Task: estimate the r2SCAN meta-GGA result for Heusler Ir2MnGa.
Answer: enthalpy of formation -0.50 eV atom⁻¹

Task: estimate the r2SCAN meta-GGA result for orthorhombic CaAlB4 (space group Cmmm).
Answer: theoretical density 3.00 g/cc, atomization energy per atom 5.42 eV atom⁻¹ and density of states at the Fermi level 0.10 per eV per atom

Task: estimate the r2SCAN, of the electrons alone result for tetragonal LiZnPS4 (lithium zinc thiophosphate) (space group I-4).
Answer: refraction index 2.128

Task: estimate the r2SCAN meta-GGA result for hexagonal Hf2PbS (space group P-6m2).
Answer: mean atomic volume 20.2 Å³ per atom

Q: What does r2SCAN meta-GGA give for rhombohedral KLa2CuTeS3 (space group R3m)?
A: The theoretical density is 4.48 g/cc, the energy relative to competing phases is 62 meV/atom and the atomization energy per atom is 4.75 eV atom⁻¹.

Q: What does r2SCAN meta-GGA give for monoclinic K2BeSnSb2 (space group Pm)?
A: The enthalpy of formation is -0.34 eV atom⁻¹.

Task: estimate the r2SCAN meta-GGA result for tetragonal Y2CdGe2 (space group P4/mbm).
Answer: net magnetization 0.00 μB/atom

Task: estimate the r2SCAN meta-GGA result for orthorhombic YRhSi2 (space group Immm).
Answer: enthalpy of formation -0.97 eV atom⁻¹

Q: What does DD-r2SCANH with spin-orbit coupling give for BiGaO3 (space group R3c)?
A: The DD-r²SCANH direct–fundamental gap difference Eg,dir − Eg is 0.18 eV.

Q: What does optB86b-vdW give for cubic CaOSe (space group P-43m)?
A: The net magnetization is 0.00 μB/atom.

Q: What does r2SCAN+D4 give for trigonal CeHg3Se2F6 (space group P321)?
A: The theoretical density is 7.90 g/cc and the energy relative to competing phases is -24 meV/atom.

Task: estimate the DFT (PBEsol) result for BaPd (space group Cmcm).
Answer: twice the first moment of the Eliashberg function α²F(ω) 7 meV² and Allen–Dynes logarithmic average frequency 7.5 meV

Task: estimate the r2SCAN meta-GGA result for hexagonal LiRaF3 (space group P6_3/mmc).
Answer: enthalpy of formation -3.73 eV atom⁻¹

Task: estimate the r2SCAN meta-GGA result for hexagonal LiVSe2 (space group P6_3/mmc).
Answer: calculated band-gap energy 0.37 eV

Task: estimate the r2SCAN meta-GGA result for tetragonal Na2Sm3Hg2Tl2 (space group I4/mmm).
Answer: mean atomic volume 27.9 Å³ per atom

Task: estimate the r2SCAN meta-GGA result for monoclinic Cs3Hg6Sn4F23 (space group C2/m).
Answer: theoretical density 5.98 g/cc, energy relative to competing phases 13 meV/atom and atomization energy per atom 3.44 eV atom⁻¹